Simulation summary

When the (112̄0) surface plane of HgCdBeS₃ [P3m1] (5.8 Å thick) is calculated with DFT (LDA), the E_vac − E_VBM is 6.1 eV. We ran HSE06+D3 on a two-dimensional (2D) nanosheet of In₂Te₅ [C2/m] (thickness of 4 layers) and found that its E_vac − E_VBM is 5.3 eV. When the (112̄0) surface plane of Ga₃BN₃P [P3m1] (6.4 Å thick) is calculated with DFT-r2SCAN, the E_vac − E_VBM is 5.4 eV. When the (001) surface of KAl2NbO6 [C2/c] (11.3 Å film) is calculated with DFT-PBEsol, the E_vac − E_VBM is 5.7 eV. When the (100) surface plane of YLiS₂ [I4₁/amd] (10.8 Å thick) is calculated with DFT-HSE06, the E_vac − E_VBM is 6.0 eV. When the (010) surface of SiS2 [Pna21] (11.6 Å film) is calculated with GAM, the E_vac − E_VBM is 6.8 eV. We ran DFT-PBEsol on a slab cut parallel to the (101) plane of Ra₂TeH₂ (thickness t ≈ 8 Å (ordered-cell indices), Cl substitution at the outermost H sites) and found that its E_vac − E_VBM is 3.6 eV. When Pb substituting for Ag in a sheet of Ag2HfCl6 (1 in 8) is calculated with DFT-HSE06, the E_vac − E_VBM is 3.9 eV.